DFT results

1. gaseous Mn(iPrCp)2: ωB97M-V//PBE0-D3(BJ) (remark: a ground state's spin is unsure) energy of the sextet relative to the doublet 9.5 kJ/mol
2. gaseous Fe(triaz)3, triaz: 1,3-diisopropyltriazenido: ωB97M(2)//PBE0-D3(BJ) (remark: a ground state's spin is unsure) energy of the sextet relative to the doublet 95.2 kJ/mol, energy of the quartet relative to the doublet 96.5 kJ/mol